Computed values

formula	space group	case	method	ionization energy [eV]
monoclinic Pb3Se2SnTe2(010) surface	Cm	slab thickness = 4.4 Å	LDA	4.89